{"compound": "monoclinic ZrO2", "system": "arsenic atom occupying an oxygen lattice site, O site with 3 Zr ligands, mean bond length 2.09 Å, net spin moment 1 μB when the charge is 0 and 0 μB when it is -1", "method": "r2SCAN", "remark": "it has rearranged away from the named sites; one charge is never the lowest (negative U); such energies were too low in their lab check", "E_em^vert (e⁻ capture, initial q = 0) [eV]": 0.67, "vertical defect-to-conduction-band transition energy, initial charge -1 [eV]": 2.34}
{"compound": "zincblende GaAs", "space_group": "F-43m", "system": "gold atom occupying a gallium lattice site, net spin moment: 1 μB for charge -1, 0 μB for charge -2", "method": "HISS", "remark": "such values missed their lab check", "E_em^vert (e⁻ capture, initial q = -1) [eV]": 0.73, "vertical defect-to-conduction-band transition energy, initial charge -2 [eV]": 1.00, "E_em^vert (h⁺ capture, initial q = -2) [eV]": 0.72, "vertical photoionisation energy for hole release from charge state -1 [eV]": 0.99}